Simulation summary

HISS predicts that the (11-20) SnSi8C surface (R3m, rhombohedral) (d_slab = 7.5 Å) (remark: doubtful) has a calculated direct band gap of 0.271 eV. HSEsol gives Cr replacing Cu in tetragonal SrCuO2 (substitution level 1/8) a total magnetization of the cell of 5 μB and a max. atomic spin moment ms of 3.054 μB. DFT-PBEsol predicts that Ru8PbB9 (Cc) (middle pair) has an electronic DOS in a window of about ±0.4 eV centered on the Fermi energy of 0.286 states/eV per atom. DFT (r2SCAN) predicts that a neutral Cd vacancy in KCdCO3F (P-6c2) (42-atom cell) has an average outward breathing displacement of the defect's nearest neighbours of 0.330 angstrom and a maximum displacement of a host atom from its unrelaxed position of 0.472 angstrom. DFT-PBEsol gives NaCu3ZrTeSeS2 (Cm, monoclinic) an average high-frequency dielectric constant of 7.390 and a static refractive index n(0) averaged over directions of 2.719. DFT-PBEsol gives Cl substituting for N (3-fold site) in BaHf3N4 (P63/mmc) (1 in 24) a substitution energy of 1.75 eV. DFT (LDA) predicts that a two-dimensional (2D) nanosheet of NiO2 (nickel(IV) oxide) (P6_3mc, hexagonal) (4 ML) has a VBM depth below vacuum of 8.16 eV. DFT-PBEsol gives the (010) ZrAuGa surface (Pnma, orthorhombic) (d_slab = 8.0 Å) a calculated VBM–CBM gap of 0.00 eV. DFT-PBEsol predicts that Co2AuS4 (I4_1/amd, tetragonal) has an electronic DOS in a window of about ±0.4 eV centered on the Fermi energy of 0.452 states/eV per atom. DFT (LDA) predicts that CuNi3O4 (Fmmm, orthorhombic) (remark: doubtful: it includes the strain energy of another functional's geometry) has an enthalpy of mixing ΔH_mix from the P42/mmc end members CuO and NiO of 3.316 meV per atom. HISS predicts that MgRuAs (Pnma) has an electronic DOS in a window of about ±0.4 eV centered on the Fermi energy of 0.349 states/eV per atom. PBEsol+DMFT gives VHf3NbC5 (Imm2, orthorhombic) a maximum long-time d-shell magnetic moment in the paramagnetic phase of 0.199 μB, a max. instantaneous d moment of 1.766 μB and a quasiparticle mass enhancement factor m*/mb of 1.132. DFT (r2SCAN) gives As replacing Se in Pb4S3Se (P-1, triclinic) (substitution level 1/4) (remark: doubtful) a total magnetization of the cell of 0.166 μB and a max. atomic spin moment ms of 0.027 μB. r²SCAN+D3(BJ)-ATM+SOC gives a neutral Bi-on-Pd antisite in SrPd4Bi2 (I4/mcm) (28-atom cell, from the pure elements) (remark: doubtful: it includes the strain energy of another functional's geometry) a formation energy E_f of 1.08 eV. r²SCAN+D3(BJ) gives Hf6Te7Se5 (Pm, monoclinic) an electronic DOS in a window of about ±0.4 eV centered on the Fermi energy of 0.147 states/eV per atom and an enthalpy of mixing ΔH_mix from the R-3m end members HfSe2 and HfTe2 of 12.26 meV per atom. DD-RSH-CAM predicts that InGa4Al3N8 (Pm, monoclinic) has a calculated maximum gap around the Fermi energy of 3.812 eV and a calculated HOMO-LUMO gap of 3.812 eV. BEEF-vdW gives a (100) film of Ba3Al2GeSi (about 11 Å thick (on the ordered crystal's own axes)) an electron work function of 3.21 eV. optB88-vdW predicts that NbWMo2C2 (P2_1, monoclinic) has an electronic DOS in a window of about ±0.4 eV centered on the Fermi energy of 0.506 states/eV per atom. r²SCAN+SOC predicts that neutral antisite Al on the In sublattice (site 3 of 5) in In5Al3As4Sb4 (R3m, rhombohedral) (supercell size: 64 atoms, reference: pure elements) (remark: doubtful: it includes the strain energy of another functional's geometry) has a formation energy E_f of -0.15 eV. DFT (r2SCAN) gives a neutral Nb interstitial in Ba2TiNbO6 (P4/mmm) (30-atom cell) a maximum displacement of a host atom from its unrelaxed position of 0.470 angstrom. HISS predicts that a two-dimensional (2D) nanosheet of Te2As2S (P-1, triclinic) (2 ML) has a calculated direct band gap of 0.870 eV. DFT-PBEsol predicts that CsCa2O6I (R3, rhombohedral) has a static dielectric constant κ of 9.7. HISS gives the (001) Sr2Ag surface (Pnma, orthorhombic) (d_slab = 11.1 Å) an electronic DOS in a window of about ±0.2 eV centered on the Fermi energy of 0.584 states/eV per atom. r²SCAN+SOC gives a neutral Pt vacancy (11-fold site) in Pt5SiBi (P4/mmm) (28-atom cell, from the pure elements) (remark: doubtful: it includes the strain energy of another functional's geometry) a formation energy E_f of 0.69 eV.